## GaAlAs2 (#156)
PW91 results
theoretical bandgap: 0.69 eV